Simulation summary

r2SCAN meta-GGA predicts that RaHgAs2O7 (P-1) has a mean Bader charge (Ra) of 1.74 e, a mean Bader charge (Hg) of 1.19 e, a mean Bader charge (As) of 2.79 e and a mean Bader charge (O) of -1.21 e.